DFT results

La6MoO12 in R-3 by r2SCAN+D3(BJ) (remark: doubtful: it includes the strain energy of another functional's geometry) → formation energy from the elements -3.47 eV/atom
Na2SrSiO4 in I-42m by DFT-PBEsol → lowest zone-centre optic mode frequency (negative when imaginary) 75.01 cm^-1, mean clamped-ion dielectric constant 2.949, static refractive index n(0) averaged over directions 1.717, birefringence (n_e − n_o) 0.060
NaPtPS4 in I4/mcm by r2SCAN+D3(BJ)-ATM → mean clamped-ion dielectric constant 5.153, static refractive index n(0) averaged over directions 2.270
Mg3ZrRh4 intermetallic in P4/mmm, No. 123 by MACE-MPA-0 (machine-learned potential) (remark: without LO-TO splitting) → highest-frequency Γ mode without LO–TO splitting 314 cm^-1